We ran HSE06 hybrid DFT on Ag8SF6 (R-3) and found that its formation enthalpy is -0.9 eV per atom.